1. trigonal RuAlSrO$_{6}$ (No. 149), 600 K: r2SCAN meta-GGA single-grain lattice thermal conductivity κ$_{l}$ (a axis, 100 nm grain) 1.9 W m⁻¹ K⁻¹, intragranular κ$_{lat}$ along the b axis (grain size 100 nm) 1.9 W m⁻¹ K⁻¹, intragrain lattice thermal conductivity along c for a grain size of 100 nm 1.1 W m⁻¹ K⁻¹
2. monoclinic lanthanum orthotantalate (No. 15), 300 K: r2SCAN meta-GGA single-grain lattice thermal conductivity κ$_{l}$ (a axis, 100 nm grain) 3.2 W m⁻¹ K⁻¹, intragranular κ$_{lat}$ along the b axis (grain size 100 nm) 2.4 W m⁻¹ K⁻¹, intragrain lattice thermal conductivity along c for a grain size of 100 nm 3.4 W m⁻¹ K⁻¹
3. rhombohedral FeCuF$_{6}$ (No. 148), 300 K: r2SCAN+U single-grain lattice thermal conductivity κ$_{l}$ (a axis, 100 nm grain) 6.5 W m⁻¹ K⁻¹, intragranular κ$_{lat}$ along the b axis (grain size 100 nm) 6.5 W m⁻¹ K⁻¹, intragrain lattice thermal conductivity along c for a grain size of 100 nm 9.1 W m⁻¹ K⁻¹
4. CoCrSbO6 (P42nm), at 300 K: r2SCAN+U single-grain lattice thermal conductivity κ$_{l}$ (a axis, 100 nm grain) 12 W m⁻¹ K⁻¹, intragranular κ$_{lat}$ along the b axis (grain size 100 nm) 12 W m⁻¹ K⁻¹, intragrain lattice thermal conductivity along c for a grain size of 100 nm 12 W m⁻¹ K⁻¹